First-principles data

PET-OMat-S (machine-learned potential) gives MnNi2Zn (I4/mmm) (remark: without LO-TO splitting) a top optical phonon of 262 cm⁻¹. DFT (r2SCAN) predicts that a neutral V_Ga center (site 1 of 3) in Sc₂RhGa₈ (P4/mmm, tetragonal) (periodic cell with 33 atoms) has a density of states within about 0.4 eV of the Fermi level of 0.302 states/eV per atom.